AsP₂ [P2₁/m, no. 11] | PBE+D3(BJ) | enthalpy of formation 0.15 eV per atom
sodium tungstate [Fd3̄m, no. 227] | WC | theoretical direct gap Eg,dir 4.816 eV